Simulation summary

gaseous GaH3(OH2) (name: aquatrihydridogallium) was studied in ωB97X-D3(BJ), where its largest H–Ga–O bond angle equals 100 °.